Simulation summary

monoclinic Na4Mg4CoBi3 (C2/m, #12) | r2SCAN meta-GGA | ΔH_f -0.20 eV/atom
orthorhombic LaAsTe (Pnma, #62) | r2SCAN+rVV10 | density 6.62 g cm⁻³ | E_compound − E_competing phases -57 meV/atom | cohesive energy E_c 4.77 eV/atom
rhombohedral CsTi3Bi4 (R-3m, #166) | r2SCAN+rVV10 | density 8.15 g cm⁻³ | E_compound − E_competing phases -14 meV/atom | cohesive energy E_c 3.61 eV/atom | DOS(E_F) 0.49 per eV per atom
Ru4Ta3O14 (P42/mnm), (102) surface | r2SCAN meta-GGA | E_surf 1.75 J/m^2
orthorhombic Mg2Ir2Zn (Immm, #71) | r2SCAN meta-GGA | modulus of rigidity 44 GPa | tensile modulus 118 GPa
hexagonal Mn3Co2As5 (P63/mmc, #194) | r2SCAN meta-GGA | site magnetic moment (max.) 3.77 μB | net magnetization 0.91 T | absolute spin polarisation at the Fermi level 60 % | energetic preference for ferromagnetism over the lowest-lying alternative ordering 25 meV per magnetic atom
hexagonal LaPd3Al2 (P6/mmm, #191) | r2SCAN meta-GGA | density 7.75 g cm⁻³ | E_compound − E_competing phases 15 meV/atom | cohesive energy E_c 4.80 eV/atom | DOS(E_F) 0.50 per eV per atom
cubic TaNS (P213, #198) | r2SCAN+rVV10 | B_0 190 GPa
trigonal YMg3N3 (P-31m, #162) | HSE06 hybrid DFT | calculated direct gap E_g^dir 3.04 eV | calculated E_g^SOC 2.78 eV
tetragonal BaHfN2 (P4/nmm, #129) | HSE06 hybrid DFT | valence-band N_v*K* at the HSE06 level 1.8 | HSE06 hole effective mass along the lightest direction 0.46 m_e | HSE06 hole effective mass along the heaviest direction 3.53 m_e | min[E_VB1(k) − E_VB2(k)] for the top two valence bands near the VBM (HSE06) 0.00 eV | assured hole Fermi surface complexity factor (HSE06) 1.6 | assured hole density-of-states effective mass (HSE06) 0.79 m_e
cubic ZrTaRu2 (Fm-3m, #225) | r2SCAN meta-GGA (remark: the magnetic order is undecided) | net magnetization 0.08 Bohr magnetons per atom
tetragonal ordered In0.5Ga0.5P (P-42c, #112) | HSE06 with spin-orbit coupling | linear spin-splitting coefficient at the conduction band minimum (HSE06) 0.01 eV Å | Rashba-like share of the spin pattern at the bottom of the conduction band (HSE06 hybrid functional) 0.00 % | valley splitting Δ_v of the valence band edge at the HSE06 level 0.000 meV | HSE06+SOC band gap indirectness (E_dir − E_g) 0.00 eV